DFT results

polar Pca2₁ phase of HfO₂ with 3.12 cat.% Mg and compensating vacancies on 1.56% of O sites, (001) film at +3% biaxial strain, one quasi-random Hf31MgO63 cell, lowest unconstrained path found for polarization reversal in 32 formula units; r2SCAN+rVV10; transition-state cell volume normalized per cation site: 34.64 Å3; calculated band gap E_g (at the transition state): 4.16 eV
wurtzite Al₀.₆₇Sc₀.₃₃N with 4.17% Y on the cation sublattice, stress-free, one quasi-random Al30Sc16Y2N48 cell; r2SCAN+rVV10; crystal volume per cation-sublattice site: 23.52 Å3; ratio of lattice constants c/a: 1.517; mean internal coordinate u: 0.3981
Si-alloyed polar Pca2₁ ZrO₂ with Si on 6.25% of cation sites, (001) film at -2% biaxial strain, one quasi-random Zr30Si2O64 cell, uniform polarization reversal with oxygen crossing the cation planes, through Pbcm; r2SCAN+rVV10; transition-state cell volume normalized per cation site: 32.76 Å3; calculated band gap E_g (at the transition state): 4.31 eV
Ca-Ta co-doped wurtzite GaN with 4.17% Ca and 2.08% Ta on the cation sites, stress-free, one quasi-random Ga45Ca2TaN48 cell, lowest unconstrained path found for polarization reversal in 48 formula units; r2SCAN+rVV10; transition-state cell volume normalized per cation site: 23.77 Å3; c/a ratio at the saddle point: 1.647; calculated band gap E_g (at the transition state): 1.94 eV
HfO₂:(La,Ta) in the polar Pca2₁ phase, on 6.25% and 6.25% of cation sites respectively, stress-free, one quasi-random Hf28La2Ta2O64 cell, uniform polarization reversal through the tetragonal structure; r2SCAN+rVV10; transition-state cell volume normalized per cation site: 33.89 Å3; calculated band gap E_g (at the transition state): 4.39 eV
Li-In co-doped wurtzite ZnO with 4.17% Li and 4.17% In on the cation sites, stress-free, one quasi-random Zn44Li2In2O48 cell, lowest unconstrained path found for polarization reversal in 48 formula units; r2SCAN+rVV10; transition-state cell volume normalized per cation site: 24.06 Å3; c/a ratio at the saddle point: 1.601; calculated band gap E_g (at the transition state): 1.10 eV
charge-compensated Y-doped tetragonal ZrO₂ (P42/nmc) with Y on 12.5% of cation sites and vacancies on 3.12% of O sites, clamped to the polar phase's (001) plane at +2% biaxial strain, in its own lowest orientation, one quasi-random Zr28Y4O62 cell; r2SCAN+rVV10 (remark: the tetragonal cell is distorted, and is tetragonal only on average); crystal volume per cation-sublattice site: 35.60 Å3; average in-plane stress (positive = tensile, negative = compressive): 7.6 GPa
B3-type Al₀.₈₃Sc₀.₁₇N with In at 16.7% cation-site occupancy, stress-free, one quasi-random Al32Sc8In8N48 cell; r2SCAN+rVV10; crystal volume per cation-sublattice site: 23.51 Å3
polar Pca2₁ phase of ZrO₂ with 6.25 cat.% Y and compensating vacancies on 1.56% of O sites, (001) film at +1% biaxial strain, one quasi-random Zr30Y2O63 cell, uniform polarization reversal through the tetragonal structure; r2SCAN+rVV10 (remark: the tetragonal structure is no minimum here, so the path may pass by others); transition-state cell volume normalized per cation site: 34.76 Å3; calculated band gap E_g (at the transition state): 4.07 eV
Mg-Ta co-doped wurtzite AlN with 25% Mg and 12.5% Ta on the cation sites, (0001) film at +2% biaxial strain, one quasi-random Al30Mg12Ta6N48 cell; r2SCAN+rVV10; crystal volume per cation-sublattice site: 23.04 Å3; ratio of lattice constants c/a: 1.505; mean internal coordinate u: 0.3961; average in-plane stress (positive = tensile, negative = compressive): 5.9 GPa
tetragonal ZrO₂ (P42/nmc), clamped to the polar phase's (111) plane at +1% biaxial strain, in its own lowest orientation; r2SCAN+rVV10; crystal volume per cation-sublattice site: 33.94 Å3; average in-plane stress (positive = tensile, negative = compressive): 2.4 GPa
polar orthorhombic (Pca21) ZrO2 with Bi on 18.8% of the cation sites and compensating vacancies on 4.69% of the O sites, stress-free, one quasi-random Zr26Bi6O61 cell, uniform polarization reversal with oxygen crossing the cation planes, through Pbcm; r2SCAN+rVV10 (remark: a more distorted form of the stress-free polar phase is lower); transition-state cell volume normalized per cation site: 34.69 Å3; calculated band gap E_g (at the transition state): 2.85 eV
polar orthorhombic (Pca21) Hf0.5Zr0.5O2 with Ce on 6.25% of the cation sites, (001) film at 0% biaxial strain, one quasi-random Hf15Zr15Ce2O64 cell; r2SCAN+rVV10; crystal volume per cation-sublattice site: 33.99 Å3; average anion off-centring along the polar direction, relative to the fluorite sites: 0.279 Å; average in-plane stress (positive = tensile, negative = compressive): 0.0 GPa
charge-compensated Lu-doped tetragonal ZrO₂ (P42/nmc) with Lu on 6.25% of cation sites and vacancies on 1.56% of O sites, stress-free, one quasi-random Zr30Lu2O63 cell; r2SCAN+rVV10; crystal volume per cation-sublattice site: 33.58 Å3
Al₀.₇₅Sc₀.₂₅N with 18.8% cation-site Ti doping compensated by 6.25% cation-site vacancies in the layered-hexagonal (h-BN-type) phase, layers held planar, stress-free, one quasi-random Al24Sc12Ti9N48 cell; r2SCAN+rVV10; crystal volume per cation-sublattice site: 21.86 Å3; ratio of lattice constants c/a: 1.250
wurtzite ZnO with Mg on 58.3% of the cation sites, stress-free, one quasi-random Mg28Zn20O48 cell, uniform polarization reversal through the layered hexagonal structure; r2SCAN+rVV10; transition-state cell volume normalized per cation site: 22.80 Å3; c/a ratio at the saddle point: 1.387; calculated band gap E_g (at the transition state): 2.73 eV